Calculated properties

Q: What does rVV10 give for monoclinic benzene (C6H6) in P21/c?
A: The electron effective mass is 1.41 m_e.

Q: What does MS0 give for BaMgSeSO8 in R3 (at 7.5 GPa)?
A: The calculated band gap is 5.39 eV.

Q: What does SCAN give for orthorhombic PbAg2GeO4 in I222?
A: The hole mass (harmonic mean over directions) is 0.878 m_e.

Q: What does mBEEF give for trigonal Sn6N6TeS2 in P-31m?
A: The volume is 15.8 Å³/atom.

Task: estimate the MVS result for rhombohedral WTa2Co in R-3m.
Answer: density of states within about 0.2 eV of the Fermi level 0.983 states/eV per atom and mean Fermi velocity 2.991 10⁵ m/s

Task: estimate the HSE result for Hf2AlC MAX phase in P63/mmc.
Answer: lowest optical phonon at the zone centre (negative if imaginary) 54.30 cm⁻¹

Q: What does AM05 give for CoPtNiSi3 in Pmm2 (-3.6% uniaxial strain along [100])?
A: The density of states within about 0.2 eV of the Fermi level is 0.550 states/eV per atom.

Q: What does MACE-MPA-0 (machine-learned potential) give for tetragonal Zr2Co2Sn in P4/mbm?
A: The lowest optical phonon at the zone centre (negative if imaginary) is 88.53 cm⁻¹.

Task: estimate the M06-SX result for monoclinic ordered Al0.25Ga0.75P0.25Sb0.625As0.125 in Cm.
Answer: calculated band gap 0.61 eV

Task: estimate the PBEsol+SOC result for RuNiCoGa in F-43m.
Answer: magnetic moment 0.53 μB/atom

Q: What does EAM (force field) give for tetragonal TiPt2Al in P4/mmm (remark: doubtful: it relaxed to a cell whose proportions differ from the given one's by over 8%)?
A: The lowest optical phonon at the zone centre (negative if imaginary) is 63.67 cm⁻¹.

Task: estimate the HSE result for trigonal MgCdZn4Te6 in P3m1.
Answer: calculated smallest direct gap 1.860 eV